First-principles data

The N(O) defect in ringwoodite (Mg2SiO4) (Δμ at the growth limit of lowest defect ΔHf) was studied in r2SCAN with HSE06 band edges, where its midgap formation energy equals 2.70 eV.

Within r2SCAN+rVV10 with HSE06 band edges, the Mn(Mg) defect in monoclinic Mg(NH3)2Cl2 (space group C2/m) (chemical potentials set by the host's decomposition products) (remark: The perfect crystal gains by a distortion that a defect or a carrier set off in another calculation, so it is probably unstable at 0 K, and these numbers are for the undistorted form) is found to have a midgap formation energy of 0.12 eV.

The Sb(Ge) defect in monoclinic Ge(SeO3)2 (space group P21/c) (Δμ at the growth limit of lowest defect ΔHf) was studied in r2SCAN with HSE06 band edges, where its midgap formation energy equals 0.29 eV.

The Zr(i) defect in cubic BaZrO3 (Δμ at the growth limit of lowest defect ΔHf) was studied in r2SCAN with HSE06 band edges, where its midgap formation energy equals 0.25 eV.

The Cu(i) defect in monoclinic CuNbO3 (space group C2/m) (Δμ at the growth limit of lowest defect ΔHf) was studied in r2SCAN with HSE06 band edges (remark: further charges may be stable), where its midgap formation energy equals 0.72 eV.

Antisite vanadium on the Zn sublattice in monoclinic Zn4V2O9 (space group P21) (2a site, fractional coordinates 0.28, 0.7, 0.39, growth limit where the defect forms most readily) was studied in r2SCAN with HSE06 band edges, where its midgap formation energy equals -0.39 eV.

The Mn(Zn) defect in orthorhombic ZnBeTe2 (space group Pmn21) (Δμ at the growth limit of lowest defect ΔHf) was studied in r2SCAN+rVV10 with HSE06 band edges, where its midgap formation energy equals 0.22 eV.

Within r2SCAN with HSE06 band edges, the N(O) defect in tetragonal Y2Hf2O5Se2 (space group I4/mmm) (Wyckoff position 8g (0, 0.5, 0.1), chemical potential limit giving the lowest defect formation energy) (remark: further charges may be stable) is found to have a midgap formation energy of 0.23 eV.

Within r2SCAN with HSE06 band edges, the Bi(Sb) defect in kyawthuite (BiSbO4) (Δμ at the growth limit of lowest defect ΔHf) (remark: further charges may be stable) is found to have a midgap formation energy of 1.21 eV.

The Sc(Zr) defect in NZP-type RbZr2(PO4)3 (Δμ at the growth limit of lowest defect ΔHf) was studied in r2SCAN with HSE06 band edges (remark: further charges may be stable), where its midgap formation energy equals -0.15 eV.

Within r2SCAN with HSE06 band edges, the Nb(Si) defect in tetragonal K4Nb8SiO18(PO4)4 (space group P-4m2) (Δμ at the growth limit of lowest defect ΔHf) (remark: further charges may be stable; By its imaginary polar vibration the perfect crystal would distort at 0 K, and these numbers are for the undistorted form) is found to have a midgap formation energy of -1.44 eV.

The Pm(Ba) defect in monoclinic BaWO4 (space group P21/c) (at (0.5, 0.56, 0.85), Wyckoff 4e, for the growth condition that minimizes the defect's E_f) was studied in r2SCAN with HSE06 band edges (remark: further charges may be stable), where its midgap formation energy equals -0.61 eV.

Within r2SCAN with HSE06 band edges, Pb on Bi's site in Ca2BiVO6 (space group Cmc21) (in the growth that favours it most) is found to have a midgap formation energy of -0.13 eV.

The Nb(Ti) defect in orthorhombic SrTiO3 (space group Imma) (Δμ at the growth limit of lowest defect ΔHf) was studied in r2SCAN with HSE06 band edges (remark: further charges may be stable; By its imaginary polar vibration the perfect crystal would distort at 0 K, and these numbers are for the undistorted form), where its midgap formation energy equals -1.56 eV.

Within r2SCAN with HSE06 band edges, the Cr(Ge) defect in monoclinic CaGe4O9 (space group C2) (4c site (0.22, 0.29, 0.32), most favorable growth conditions for this defect) is found to have a midgap formation energy of 1.12 eV.

The Mn(Ga) defect in cubic In7GaP8 (space group F-43m) (Δμ at the growth limit of lowest defect ΔHf) was studied in r2SCAN+rVV10 with HSE06 band edges, where its midgap formation energy equals 0.67 eV.

The Rb(i) defect in hexagonal Rb2ThF6 (space group P-62m) (Δμ at the growth limit of lowest defect ΔHf) was studied in r2SCAN with HSE06 band edges (remark: further charges may be stable), where its midgap formation energy equals -0.99 eV.

Within r2SCAN with HSE06 band edges, Mn on Ti's site in Tm2Ti2O7 (space group Fd-3m) (in the growth that favours it most) (remark: further charges may be stable) is found to have a midgap formation energy of 0.04 eV.

Within r2SCAN with HSE06 band edges, the Cl(O) defect in monoclinic Sr2TiO(PO4)2 (space group Cc) (4a site, fractional coordinates 0.0, 0.21, 0.0, growth limit where the defect forms most readily) (remark: further charges may be stable) is found to have a midgap formation energy of 0.48 eV.

The Ba(i) defect in tetragonal BaHfN2 (space group P4/nmm) (Δμ at the growth limit of lowest defect ΔHf) was studied in r2SCAN with HSE06 band edges (remark: further charges may be stable), where its midgap formation energy equals 2.19 eV.

Within r2SCAN+rVV10 with HSE06 band edges, O on F's site in L-SbOF (space group Pnma) (in the growth that favours it most) is found to have a midgap formation energy of 0.48 eV.

Within r2SCAN with HSE06 band edges, the H(i) defect in rhombohedral Ba2SrTeO6 (space group R-3) (Δμ at the growth limit of lowest defect ΔHf) is found to have a midgap formation energy of 0.95 eV.

The Sr(i) defect in tetragonal SrCaSe2 (space group P4/nmm) (Δμ at the growth limit of lowest defect ΔHf) was studied in r2SCAN+rVV10 with HSE06 band edges (remark: further charges may be stable), where its midgap formation energy equals 1.24 eV.

The Fe(Mg) defect in trigonal Mg2CdO3 (space group P-3m1) (Δμ at the growth limit of lowest defect ΔHf) was studied in r2SCAN with HSE06 band edges, where its midgap formation energy equals -0.67 eV.